Simulation summary

At the transition-state theory on HSE06-D3(BJ)//r2SCAN+rVV10 level, the reaction O-H* + Ru(EtCp)2 → O-Ru(EtCp)* + EtCpH (Ru(EtCp)2 = bis(ethylcyclopentadienyl)ruthenium) on rutile SnO2(110) with 4.7 nm⁻² terminal OH and 4.7 nm⁻² bridging OH (supercell area 1.29 nm², p_gas = 10 Pa) (remark: r2SCAN+rVV10 missed its lab check on sticking probabilities; an electron probably moves on adsorption; its electronic state is in doubt; sensitive to the slab's thickness) shows a log10 of net reaction events per site per second at 150 °C, disregarding competing reactions of -18.2, a log10 of net reaction events per site per second at 250 °C, disregarding competing reactions of -14.7, a log10 of net reaction events per site per second at 350 °C, disregarding competing reactions of -12.3 and a log10 of net reaction events per site per second at 450 °C, disregarding competing reactions of -10.6.
According to r2SCAN+rVV10, the reaction Hf(NMe2)4 → HfC8H24N4(H)* (in which the surface's O-H bond parts, with what it took from the surface in brackets; Hf(NMe2)4 = tetrakis(dimethylamido)hafnium) at a full inhibitor layer of (3-aminopropyl)triethoxysilane (bound by APTES + H* → SiC7H18NO2* + C2H6O; 1.7 per nm²) on a-HfO2 (6.7 OH/nm²) (supercell area of 1.19 nm²) (remark: one patch of a glass that a learned potential made) has a r‡(N–H) for the reacting atoms of 1.36 Å and a r‡(O–H) for the reacting atoms of 1.18 Å.
According to optB88-vdW//r2SCAN+rVV10, an inhibitor layer of diethyl disulfide (bound by Et2S2 → 2 C2H5S*) on Cu(111) (clean surface) (supercell area of 1.48 nm²) (remark: r2SCAN+rVV10 missed its lab check on layers' densities and losses) has a coverage at saturation, defined by site exhaustion or by further molecules gaining over 1.3 eV less than the first of 2.7 molecules per nm².
According to transition-state theory on optB88-vdW//r2SCAN+rVV10, the reaction [C5H7O2]* + MoCl5 → Cl* + [C5H7O2]MoCl4* at a full inhibitor layer of acetylacetone (enol) (bound by Hacac + OH* → C5H7O2* + H2O; 3.6 per nm²), less one molecule per cell, on a-Al2O3 (7.2 OH/nm²) (supercell area 1.11 nm², p_gas = 10 Pa) (remark: not checked against measurements; an unconfirmed saddle; one patch of a glass that a learned potential made; the slab has a lower form; with estimated vibrations) has a decadic logarithm of the rate coefficient in s⁻¹ for reaction out of the adsorbed state at 400 °C of 0.6.
According to transition-state theory on r2SCAN+rVV10, the reaction [C5H7O2]* + MoF6 → F* + [C5H7O2]MoF5* at a full inhibitor layer of acetylacetone (enol) (bound by Hacac → C5H7O2* + ½ H2; 3.3 per nm²) on Mo(110) (clean surface) (supercell area 1.54 nm², p_gas = 10 Pa) (remark: not checked against measurements; each molecule is taken to wait as the bound ion; the adsorbed precursor is ionized, so this holds only at about one per cell; with estimated vibrations) has a log10 of the pre-exponential factor for the reaction from the adsorbed state in s⁻¹ at 400 °C of 12.3 and a decadic logarithm of the rate coefficient in s⁻¹ for reaction out of the adsorbed state at 400 °C of -8.0.
At the transition-state theory on r2SCAN+rVV10 level, the reaction MoOCl4 → MoOCl3* + Cl* at a full inhibitor layer of aniline (bound by aniline → C6H6N* + ½ H2; 2.7 per nm²), less one molecule per cell, on bare W(110) (1.48 nm² cell, gas at 10 Pa) (remark: not checked against measurements; from a constrained structure, not a true saddle; the product can fall back, so it assumes a further step that takes 1 s; with estimated vibrations) shows a log10 of net reaction events per site per second at 250 °C, disregarding competing reactions of -1.6, a log10 of net reaction events per site per second at 400 °C, disregarding competing reactions of -1.3 and a log10 of net reaction events per site per second at 550 °C, disregarding competing reactions of -1.0.
According to r2SCAN+rVV10, the reaction HfCp2Cl2 → C10H9Cl2Hf* + H* (by C-H scission; HfCp2Cl2 = dichlorobis(cyclopentadienyl)hafnium) on bare Co(0001) (0.84 nm² cell) has a C–H separation at the saddle point for the bond that breaks of 1.52 Å and a lower bound on the saddle-point imaginary frequency of 796 cm-1.
At the rev-vdW-DF2//r2SCAN+rVV10 level, the reaction HfCl4 → HfCl3* + Cl* at a full inhibitor layer of 1-hexene (bound by BuCHCH2 → C6H11* + ½ H2; 4.4 per nm²) on Ru(0001) (clean surface) (supercell area of 1.57 nm²) (remark: not checked against measurements; the inhibitors move aside, over an unknown barrier) shows a ΔE_rxn (separated reactants → adsorbed products) of -0.21 eV.